formula & case & method & remark & maximum atom-resolved spin moment [μ_B] \\
\hline
VMnAl$_2$ & (110)-oriented film, about 12 Å thick & BEEF-vdW & doubtful & 2.101 \\